Crystal, Symmetry, Case, Method, Result
tetragonal ZnMgS₂, P4̄m2, -, r2SCANh, calculated min. direct gap 3.87 eV; calculated density 3.03 g/cm^3; E_compound − E_competing phases 30 meV per atom
tetragonal PdNbTi₂, P4/mmm, -, r²SCAN, shear modulus of elasticity 53 GPa; tensile modulus 141 GPa
tetragonal Ga₂MgSiN₄, I4̄2m, -, HSE06+D3, net magnetization 0.00 Bohr magnetons per atom
UZr2N3, P-3m1, -, r²SCAN, calculated density 9.93 g/cm^3; E_compound − E_competing phases -1 meV per atom; energy of cohesion 7.04 eV per atom; total DOS at the Fermi energy 0.45 per eV per atom
monoclinic TiGa₂₄Ge₅O₄₈, P2/m, -, r2SCANh, formation energy -2.10 eV per atom
hexagonal Sm₃WO₉B, P6₃, -, r²SCAN, incompressibility 139 GPa
Zn15SiO16, Cm, -, B3LYP, cell volume per atom 12.4 Å³/atom
V2RuGe, F-43m, "neutral V vacancy, V-rich", r²SCAN, ΔE_f 0.23 eV